Compound & System & Functional & Remark & E$_{upright}$/heaped − E$_{flat}$ [eV] \\
\hline
a 3-atom Sb cluster on TiN(111), with a full layer of NH in the places of the next N & unreacted with the surface & DFT (PBEsol) & the same calculation in r2SCAN+rVV10 missed its lab check; a lower flat form between the capping groups may have been missed; an idealized termination & -0.11 \\